DFT results

PBEsol gives the (110) face of GdHg (Pm-3m, #221) (13.1 Å thick) an average distance from each atom to its closest neighbor of 3.157 angstrom, a film thickness t from the outermost nuclear positions of 10.40 angstrom and a minimum distance between any two atoms of 3.147 angstrom. r2SCAN+D3(BJ) predicts that a sheet of IrSnSe4 (C2/m) (2 layers) has an average distance from each atom to its closest neighbor of 2.509 angstrom, a thickness between the outermost atoms of 8.608 angstrom and an average spacing between adjacent layers of 5.630 angstrom. r2SCAN predicts that the (110) face of ordered Zr<sub>0.5</sub>Ti<sub>0.5</sub>Pd (P4/mmm, #123) (8.7 Å thick) has an average distance from each atom to its closest neighbor of 2.666 angstrom, a film thickness t from the outermost nuclear positions of 6.788 angstrom and a minimum distance between any two atoms of 2.525 angstrom. r2SCAN gives the (110) face of Pd<sub>3</sub>Ni<sub>7</sub> (C2/m, #12) (10.4 Å thick) an average distance from each atom to its closest neighbor of 2.472 angstrom, a film thickness t from the outermost nuclear positions of 9.481 angstrom and a minimum distance between any two atoms of 2.411 angstrom. r2SCAN+D3(BJ) predicts that a sheet of MoVSe4 (Pm) (2 layers) has an average distance from each atom to its closest neighbor of 2.486 angstrom, a thickness between the outermost atoms of 9.581 angstrom and an average spacing between adjacent layers of 6.317 angstrom. PBEsol predicts that the (10-10) face of CrFe<sub>3</sub>Sb<sub>4</sub> (P-3m1, #164) (6.8 Å thick) has an average distance from each atom to its closest neighbor of 2.509 angstrom, a film thickness t from the outermost nuclear positions of 5.610 angstrom and a minimum distance between any two atoms of 2.369 angstrom. r2SCAN predicts that the (100) surface of BaRhIrSn2 (I-4m2) (4.4 Å film) has an average distance from each atom to its closest neighbor of 2.733 angstrom, a film thickness t from the outermost nuclear positions of 3.518 angstrom and a minimum distance between any two atoms of 2.621 angstrom. HSE06 gives the (110) face of HgF<sub>2</sub> (Fm-3m, #225) (15.7 Å thick) an average distance from each atom to its closest neighbor of 2.375 angstrom, a film thickness t from the outermost nuclear positions of 13.82 angstrom and a minimum distance between any two atoms of 2.343 angstrom. HSE06 predicts that the (100) surface of MgCu2GeSe4 (I-42m) (11.4 Å film) has an average distance from each atom to its closest neighbor of 2.356 angstrom, a film thickness t from the outermost nuclear positions of 11.72 angstrom and a minimum distance between any two atoms of 2.257 angstrom. PBEsol predicts that the (001) surface of KNaRu2O6 (C2/c) (6.8 Å film) (remark: not the ground state) has an average distance from each atom to its closest neighbor of 1.918 angstrom, a film thickness t from the outermost nuclear positions of 5.270 angstrom and a minimum distance between any two atoms of 1.726 angstrom. r2SCAN predicts that the (100) face of CoPt<sub>2</sub>Cu<sub>4</sub> (Immm, #71) (6.7 Å thick) has an average distance from each atom to its closest neighbor of 2.510 angstrom, a film thickness t from the outermost nuclear positions of 5.218 angstrom and a minimum distance between any two atoms of 2.444 angstrom. r2SCAN gives the (100) face of Hf<sub>3</sub>Si (I4/mmm, #139) (4.1 Å thick) an average distance from each atom to its closest neighbor of 2.807 angstrom, a film thickness t from the outermost nuclear positions of 2.297 angstrom and a minimum distance between any two atoms of 2.716 angstrom.